Q: What does r2SCAN give for pyrite-type NiP2?
A: The rms displacement along one axis at 0 K (Ni) is 0.035 Å and the rms displacement along one axis at 0 K (P) is 0.043 Å.

Q: What does r2SCAN+rVV10 give for Ge1 Pt1 S2 Se1 (C2/m, no. 12) (absolute temperature 300 K)?
A: The median speed (heat carriers along the worst direction) is 0.92 km/s and the median lifetime (heat carriers along the worst direction) is 54 ps.

Q: What does r2SCAN give for FeSc2S4 (Fd-3m)?
A: The highest mode slope is 7.1 cm-1/GPa, the highest mode Gruneisen parameter is 1.54, the least Gruneisen parameter of modes from 50 cm-1 is -0.9 and the bulk modulus is 79 GPa.

Q: What does r2SCAN+U give for Mn3FeO8 (P63mc)?
A: The highest phonon frequency is 714 cm-1, the highest longitudinal phonon frequency at gamma is 714 cm-1, the mean phonon frequency is 426 cm-1, the Debye temperature of the mean phonon frequency is 817 K, the widest phonon gap is 0 cm-1 and the zero point energy is 79.2 meV/atom.

Q: What does r2SCAN+rVV10 give for Bi4SiSe7 (P-3m1) (remark: has imaginary modes; without LO-TO splitting)?
A: The top optical phonon is 245 cm⁻¹.

Q: What does r2SCAN give for Al6 Pd1 Ru5 (Immm, no. 71)?
A: The plasma energy is 5.1 eV, the root mean square Fermi speed is 0.45 ×10⁶ m/s, the coupling weighted logarithmic mean phonon energy is 22 meV, the coupling weighted root mean square phonon energy is 26 meV, the lambda times mean square phonon energy is 180 meV² and the phonon energy below which half of lambda lies is 21 meV.

Task: estimate the r2SCAN + spin-orbit coupling result for LuAsSe (Pnma) (remark: The undoped crystal's own electrons and holes change the coefficient by 10 μV/K or more up to 10¹⁹ per cm³ at 300 K, up to 10²⁰ at 600 K and up to 10²⁰ at 900 K, and the second set's often at heavier doping and lower temperature too. Those values, of which some even have their sign reversed, hang on the gap, and on giving electrons and holes the same relaxation time. r2SCAN usually makes a gap too narrow).
Answer: undoped Seebeck coefficient with scattering by density of states (300 K) 123 μV/K, undoped Seebeck coefficient with scattering by density of states (600 K) 30 μV/K and undoped Seebeck coefficient with scattering by density of states (900 K) -42 μV/K

Task: estimate the r2SCAN + spin-orbit coupling result for n-type carriers in Ba1 La2 Mg1 O5 (Immm, no. 71).
Answer: Seebeck coefficient at 600 K (doping 1e+18 per cm³) -595 μV/K, Seebeck coefficient at 600 K (doping 1e+19 per cm³) -398 μV/K, Seebeck coefficient at 600 K (doping 1e+20 per cm³) -211 μV/K and Seebeck coefficient at 600 K (doping 1e+21 per cm³) -76 μV/K